Computed values

Q: What does r²SCAN give for GdFe4Al8 (110) in #139 (terminated by half a plane of Fe, with 2 Al beneath)?
A: The out-of-plane displacement of outer iron atoms (positive away from the slab centre) is -0.17 Å.